DFT results

## L12 Pt3Ag (#221)
r2SCAN results
remark: doubtful
mean Fermi velocity: 4.140 10⁵ m/s

## Pd2AsTe (#187)
optB86b-vdW results
remark: doubtful
mean Fermi velocity: 5.832 10⁵ m/s

## Hf2FeIn (#123)
HISS results
remark: doubtful
mean Fermi velocity: 4.089 10⁵ m/s

## CaPb (P4/mmm)
LDA results
remark: doubtful
mean Fermi velocity: 9.049 10⁵ m/s

## ordered Ba0.5Sr0.25Ca0.25 (#216)
r2SCAN results
remark: doubtful
mean Fermi velocity: 2.086 10⁵ m/s

## BaSr2Zn (#99)
SCAN+rVV10 results
remark: doubtful
mean Fermi velocity: 2.954 10⁵ m/s

## Mn3Ir (Pm-3m)
LDA results
remark: doubtful
mean Fermi velocity: 3.212 10⁵ m/s

## AgSnBi (#107)
WC results
remark: doubtful
mean Fermi velocity: 8.027 10⁵ m/s

## HgBi2 (#164)
LDA results
remark: doubtful
mean Fermi velocity: 6.569 10⁵ m/s

## AuAgCuIn (#156)
SOGGA results
remark: doubtful
mean Fermi velocity: 8.552 10⁵ m/s

## YbPb3 (Pm-3m)
HISS+SOC results
remark: doubtful
mean Fermi velocity: 5.400 10⁵ m/s

## BaPt3 (#166)
r2SCAN results
remark: doubtful
mean Fermi velocity: 6.013 10⁵ m/s

## Sr2AgGa (#123)
HSE06 results
remark: doubtful
mean Fermi velocity: 5.872 10⁵ m/s

## Y2PtAg (#123)
WC results
mean Fermi velocity: 5.739 10⁵ m/s

## RuCuZn2 (#166)
r2SCAN results
mean Fermi velocity: 4.904 10⁵ m/s

## LaYAgCu (#99)
PBEsol results
remark: doubtful
mean Fermi velocity: 3.763 10⁵ m/s